Simulation summary

monoclinic ordered NaLaSe1.5S0.5 (Cm) by mBEEF → formation enthalpy -1.98 eV/atom
triclinic Cd2Mg3ZnTe6 (P1) by PBEsol+D3 → formation enthalpy -0.51 eV/atom
orthorhombic AuLi (Pmma) by PET-MAD-S 1.6 (machine-learned potential) (remark: doubtful) → formation enthalpy -0.54 eV/atom
tetragonal MgY2GeN4 (I-42m) by MS2 (remark: doubtful: it includes the strain energy of another functional's geometry) → formation enthalpy -0.94 eV/atom